Simulation summary

When jadeite (NaAlSi2O6) (C2/c) (+1.5% biaxial strain in the (001) plane, other dimensions held) is calculated with HSE06@PBE, the calculated smallest direct gap is 7.164 eV.
When monoclinic AgO (biaxially strained by +1.6% in the (001) plane) is calculated with PW91, the calculated smallest direct gap is 0.365 eV.